Calculated properties

Mg2(SO4)S (I-42d, #122) was studied in r2SCAN+rVV10, where its net spin moment equals 0.00 μ_B/atom.

Within r2SCAN meta-GGA, La2Ge2AsN5 (P212121, #19) (spin-unpolarized) is found to have a theoretical min. direct gap of 1.94 eV.

the HoFe4Al8(211) surface (I4/mmm, #139) was studied in r2SCAN meta-GGA, where its γ_surf equals 1.91 J m-2.

Within r2SCAN+rVV10, the (10-2) surface of Nb2VSe9 (P21/m) (remark: perhaps lowered by a distortion) is found to have a γ_surf of 0.28 J m-2.

sodium hydrogen fluoride (R-3m, #166) was studied in GW (G₀W₀@HSE06), where its theoretical E_gap equals 13.12 eV.

Ta2MoN (P4/nmm, #129) was studied in r2SCAN meta-GGA, where its ρ equals 13.78 g/cm^3, its decomposition energy (negative if stable) equals 216 meV per atom, its cohesive energy (E_coh) equals 7.16 eV per atom and its total DOS at the Fermi energy equals 0.51 per eV per atom.

Within r2SCAN meta-GGA, Rb3Cu2Cl9 (R-3c, #167) is found to have a net spin moment of 0.00 μ_B/atom.

BaLaO2 (P-3m1, #164) was studied in r2SCAN meta-GGA, where its net spin moment equals 0.00 μ_B/atom.

Within r2SCAN+U, MnVBO4 (Pnma) is found to have a theoretical min. direct gap of 1.12 eV.

Within r2SCAN+rVV10, PtOF2 (Cc) is found to have a theoretical E_gap of 0.17 eV.

Be8SiB4 (R3m, #160) was studied in r2SCAN meta-GGA, where its ρ equals 2.31 g/cm^3, its decomposition energy (negative if stable) equals 99 meV per atom and its cohesive energy (E_coh) equals 4.56 eV per atom.

Pt3SnSe6 (Pm, #6) (spin-unpolarized) was studied in r2SCAN+rVV10, where its formation enthalpy equals -0.46 eV per atom.

Within r2SCAN+rVV10, Ge2S3F2 (C2/c, #15) is found to have a V/N of 20.7 Å³ per atom.

the NiGa(210) surface (P213, #198) (spin-unpolarized) was studied in DFT (PBEsol), where its γ_surf equals 1.89 J m-2.

the Ta12B2N5(110) surface (Cm, #8) was studied in r2SCAN meta-GGA, where its γ_surf equals 3.05 J m-2.

MgMo2O4 (Fd-3m, #227) was studied in r2SCAN meta-GGA, where its ρ equals 5.73 g/cm^3, its decomposition energy (negative if stable) equals 185 meV per atom and its cohesive energy (E_coh) equals 5.55 eV per atom.

Within r2SCAN+rVV10, GeSb6I2 (P-3m1, #164) is found to have a modulus of elasticity in shear of 15 GPa and a modulus of elasticity in tension of 38 GPa.

The (110) surface of Co3Ni24Ge5 (Pm-3m) was studied in r2SCAN meta-GGA, where its γ_surf equals 2.20 J m-2.

Within r2SCAN+U, ferrous orthotitanate (C2/m, #12) is found to have a modulus of elasticity in shear of 40 GPa and a modulus of elasticity in tension of 113 GPa.

MnV11N6H2 (Cm, #8) (double counting: following, bands: r2scan, kelvin: 600) was studied in r2SCAN+DMFT at 600 K, paramagnetic, where its long-lived local magnetic moment (DMFT) equals 1.39 μB.

Within r2SCAN+rVV10, CoBrF (Pmn21, #31) is found to have a formation enthalpy of -1.29 eV per atom.

BaTi3Ga5 (P63/mmc) was studied in r2SCAN meta-GGA, where its formation enthalpy equals -0.22 eV per atom.

Zr3Ti2Fe2Pd4Sn5 (P42/nmc, #137) was studied in r2SCAN meta-GGA (remark: the magnetic order is undecided), where its net spin moment equals 0.20 μ_B/atom.

Within r2SCAN+rVV10, AgAuIn3AsTe4 (C2, #5) (remark: with spin-orbit coupling) is found to have a decomposition energy (negative if stable) of 31 meV per atom.

Within HSE06 hybrid DFT, Ba2Co2O5 (I41/amd, #141) is found to have a theoretical min. direct gap of 3.19 eV.

Zn2OTe (P41212, #92) was studied in r2SCAN+rVV10, where its net spin moment equals 0.00 μ_B/atom.

Co10AlB3 (Fm-3m, #225) was studied in r2SCAN meta-GGA, where its compression modulus equals 223 GPa.

BaTaAg (Pmma, #51) was studied in r2SCAN meta-GGA (remark: the magnetic order is undecided), where its net spin moment equals 0.01 μ_B/atom.

the BaHg2(AsO4)2(001) surface (P-1, #2) was studied in r2SCAN meta-GGA, where its VBM depth below vacuum equals 7.10 eV.

YMgAuO3 (P21/c, #14) was studied in r2SCAN meta-GGA, where its ρ equals 6.92 g/cm^3, its decomposition energy (negative if stable) equals 153 meV per atom and its cohesive energy (E_coh) equals 5.47 eV per atom.

KFe5O8 (P4332, #212) was studied in r2SCAN+U, where its modulus of elasticity in shear equals 70 GPa and its modulus of elasticity in tension equals 186 GPa.

ZnCo4S5 (I-4m2, #119) was studied in r2SCAN meta-GGA, where its modulus of elasticity in shear equals 36 GPa and its modulus of elasticity in tension equals 92 GPa.